Simulation summary

When OTi₆ in P3̄1c is calculated with r²SCAN, the E_f is -0.89 eV atom⁻¹.
When As₁₂BeCd₇P₄Si₈ in P1 is calculated with B3LYP, the E_f is -0.20 eV atom⁻¹.
When MgNa₂Se₄Sn in I4̄2m is calculated with r2SCAN+rVV10, the E_f is -1.05 eV atom⁻¹.
When L10 PdAu in P4/mmm is calculated with r²SCAN, the E_f is -0.10 eV atom⁻¹.
We ran r2SCAN+rVV10 on AgAlMgTe₄Zn in Pc and found that its E_f is -0.58 eV atom⁻¹.
When As₆BaIn₅LaSr in P3m1 is calculated with r2SCAN+rVV10, the E_f is -0.85 eV atom⁻¹.
When Hf₄N₃Zn₂ in P3̄m1 is calculated with r²SCAN, the E_f is -1.27 eV atom⁻¹.
When PtZr in Cmcm is calculated with r²SCAN, the E_f is -1.21 eV atom⁻¹. Measurements on PtZr (Cmcm) find a formation enthalpy of -190 kJ/mol.
When TcPt4 in R-3m (no spin) is calculated with r²SCAN, the E_f is -0.04 eV atom⁻¹.
We ran revTPSS on Ge₄PtRh₃ in Pm and found that its E_f is -0.60 eV atom⁻¹.
When FePd in R-3m is calculated with r²SCAN, the E_f is -0.06 eV atom⁻¹.
We ran r2SCAN+rVV10 on stannic oxide in Pnma and found that its E_f is -1.84 eV atom⁻¹. Experiment gives SnO2 (tetragonal, P42/mnm) a formation enthalpy of -580.7 kJ/mol (298 K).
We ran r²SCAN on Fe₃NiO₁₂Sr₄ in Im3̄m and found that its E_f is -2.18 eV atom⁻¹.
We ran r²SCAN on KO₂Sc in I4̄2d and found that its E_f is -2.92 eV atom⁻¹.
We ran r²SCAN on N₃₃Sc₇TaTi₂₂W₃ in P1 and found that its E_f is -1.81 eV atom⁻¹.
We ran r²SCAN on Mg₄PoSe₃ in R3̄m and found that its E_f is -1.23 eV atom⁻¹.